According to r²SCAN+U, a neutral vacancy on the manganese sublattice in magnesium cobalt manganese oxide Mg14CoMnO16 (space group P4/mmm) (Mn-rich) has a change in total magnetization of 3 Bohr magnetons. According to HSE06 hybrid DFT, the (110) As2InO8Sc surface (space group I-4m2) (terminated by 2 O over InAs, from the bulk band edges) has an ionization potential of 9.35 eV. At the r2SCAN meta-GGA level, the (001) Al2GeSe surface (space group I-42d) (terminated by a half layer of Al over GeSe) shows an offset of occupied surface levels above the VB edge of 0.25 eV, a lowest empty surface level below the bottom of the conduction band of 0.34 eV and an average surface stress (fxx + fyy)/2 (positive in tension) of -0.2 N/m. According to HSE06 hybrid DFT, the (10-10) surface of CsMgBr3 (space group P63/mmc) (ending in CsBr over 2 Br, from the bulk band edges) has an EA of 0.99 eV.